First-principles data

With r²SCAN, we obtain for the Zr-Ti-Al compound Zr2Ti19Al39 (space group Pmmm) a bulk elastic modulus of 115 GPa.